{"formula": "orthorhombic ZnAg7", "sg": "Pmm2, no. 25", "xc": "MACE-MPA-0 (machine-learned potential)", "average volume per atom [Å³/atom]": 17.6}
{"formula": "AuIn2Sb2", "sg": "P-1", "case": "+1.5% biaxial strain in the (001) plane", "xc": "WC", "calculated band gap [eV]": 0.00}